Computed values

MoSi$_2$ (110)–monolayer PdS$_2$ interface by r2SCAN+rVV10 with HSE06 band edges (remark: the sheet didn't stay whole; this method failed a lab check: a barrier's change between two contacts, against spectra) → φ$_{Bn}$ 0.704 eV, φ$_{Bp}$ 1.533 eV